Task: estimate the Boltzmann equation in PET-MAD, on a structure that the potential relaxed and DFT didn't result for monoclinic AgCuSiTe$_{3}$ in Cc, monoclinic (temperature: 300).
Answer: relative weight of the Wigner coherence term in κ$_{lat}$ at 300 K (BTE with an ML interatomic potential) 6.60 %, fraction of the scattering of heat-carrying phonons arising from four-phonon (4ph) processes at 300 K in a Boltzmann transport calculation with a machine learning interatomic potential (MLIP) 16.6 %, Λ$_{50}$ at 300 K (phonon BTE, MLIP) 62.9 nm, κ$_{lat}$ (a axis, 300 K, MLIP-BTE) 1.73 W/(m·K), MLIP-based phonon thermal conductivity in the b direction at 300 K from Boltzmann transport theory 1.35 W/(m·K) and MLIP-based BTE lattice thermal conductivity along c at 300 K 1.77 W/(m·K)